r²SCAN+U run on NiScRhO5 (P21/c) finished: volume per atom = 10.4 Å3/atom
r²SCAN run on MnPd (P21/c), (012)-oriented surface finished: work function Φ = 4.33 eV
r²SCAN run on VAl3C3 (P63/mmc), (0001)-oriented surface finished: γ_surf = 1.50 J m-2
r²SCAN+rVV10 run on FeSc2RuTe6 (R-3) finished: calculated density = 6.52 g/cm^3, signed distance to the hull of all other phases (positive above) = 100 meV atom⁻¹, cohesive energy (E_coh) = 4.27 eV per atom, N(EF) = 0.25 per eV per atom
PBEsol+DMFT at 600 K with a fixed double counting run on TaNb4Fe4Ge4 (I4/m), double counting: fixed, bands: pbesol, kelvin: 600 finished: DMFT magnetic-ion character of the band-edge states (lesser of the two edge values, 0 if there is no gap or a broad band defines it) = 0.00 %
GGA-PBEsol run on Ca2NiRh5B2 (P4/mbm) finished: volume per atom = 13.3 Å3/atom
r²SCAN run on BiNbO4 (Cc) finished: bulk modulus B = 20 GPa
r²SCAN run on V2Fe4BeSi (P4/mmm), (100)-oriented surface, spin-paired calculation finished: γ_surf = 3.38 J m-2
r²SCAN+rVV10 run on Cr3Mn2 (I4/mmm), (102) surface finished: work function Φ = 3.93 eV
r²SCAN run on NaCaCrVO4 (P2/m) finished: bulk modulus B = 144 GPa
r²SCAN run on Ba2SnGeO6 (R-3m) finished: net spin moment = 0.00 μB per atom
r²SCAN+U run on BaMnCrO6 (P21/c) (remark: the magnetic order is undecided) finished: largest local moment = 2.60 μB, saturation magnetic polarisation Js = 0.26 T, energy advantage of parallel spin alignment over the best alternative arrangement = 0.0 meV per magnetic atom
r²SCAN+rVV10 run on Sn2Mo3O8 (R3m) finished: net spin moment = 0.00 μB per atom
DD-r²SCANH with spin-orbit coupling run on HP-bismuth oxide (P31c) finished: lowest direct band-to-band transition energy minus band gap in DD-r2SCANH = 0.00 eV
HSE run on Na2Cu3O4 (C2/m) finished: volume per atom = 11.1 Å3/atom
r²SCAN run on CaZrO (P4/nmm) finished: calculated density = 4.66 g/cm^3, signed distance to the hull of all other phases (positive above) = 189 meV atom⁻¹, cohesive energy (E_coh) = 5.49 eV per atom, N(EF) = 0.51 per eV per atom
r²SCAN+U+rVV10 run on Bi2Cu3O6 (R-3m) finished: E_form = -0.95 eV per atom
r²SCAN run on BaNi (Cmcm) (remark: the magnetic order is undecided) finished: net spin moment = 0.00 μB per atom
PBEsol+DMFT at 600 K with a fixed double counting run on Co13Ni10B6 (Fm-3m), double counting: fixed, bands: pbesol, kelvin: 600 finished: DMFT magnetic-ion character of the band-edge states (lesser of the two edge values, 0 if there is no gap or a broad band defines it) = 0.00 %
r²SCAN run on Sc2Ge5 (Cmcm) finished: computed VBM–CBM gap = 0.00 eV
r²SCAN run on Ga3Al10O17 (Cmcm) finished: E_form = -2.90 eV per atom
r²SCAN run on HfSi6 (Pmn21) finished: E_form = -0.01 eV per atom
r²SCAN+U run on wurtzite CoO (P63mc) finished: largest local moment = 2.46 μB, saturation magnetic polarisation Js = 0.00 T, energy advantage of parallel spin alignment over the best alternative arrangement = -55.8 meV per magnetic atom [experiment: CoO (NaCl type): ordered moment 3.8 μB (for Co, low temperature, type 2 structure, moment 11.5 deg from [001], neutron diffraction)]
HSE run on RbTlI4 (Pnna) finished: E_form = -0.82 eV per atom
r²SCAN+rVV10 run on Tl2Sn2S3 (I213) finished: E_form = -0.37 eV per atom
r²SCAN run on TaMo2C2 (P63cm) finished: volume per atom = 11.9 Å3/atom
r²SCAN run on PON (P1) finished: bulk modulus B = 59 GPa [experiment: PON (cristobalite-type, I-42d): bulk modulus 83 GPa (298 K, nonhydrostatic compression, Birch-Murnaghan fit spanning a subtle transition at 12-20 GPa, synchrotron X-ray diffraction)]
r²SCAN run on YFeRhSi2 (P4/nmm) finished: net spin moment = 0.00 μB per atom
r²SCAN run on Th2HfO6 (P21/c), (31-1)-oriented surface finished: ionization potential (IP) = 6.20 eV
r²SCAN run on K3SrNb2Mo2O12 (Fdd2) finished: volume per atom = 12.5 Å3/atom
r²SCAN+U run on AgTiO2 (C2/m) finished: volume per atom = 13.4 Å3/atom
r²SCAN+DMFT at 600 K with a fixed double counting, paramagnetic run on Fe5Co2Al7 (C2/m) finished: DMFT gap in the paramagnetic phase = 0.0 eV, maximum instantaneous local moment along a single axis (DMFT) = 2.01 μB, maximum single-axis long-lived local moment of the paramagnetic phase from DMFT = 1.22 μB